Simulation summary

At the RPBE on r2SCAN+rVV10 geometries level, a polar Pca2_1 Hf0.5Zr0.5O2(001) slab between the (110) faces of two molybdenum electrodes shorted together (t = 8 cation layers, ordered alloy, bcc Mo strained to film, monodomain, abrupt interfaces, P = 0 for cubic fluorite, +1/2 F per outermost cation at top interface, P up (toward top)) (remark: not checked against measurements) shows an Ez in the film (+z along the out-of-plane polarization) of 1.5 MV/cm.